According to LAK, Al2RuRh (P4/mmm, tetragonal) has a calculated band gap of 0.00 eV.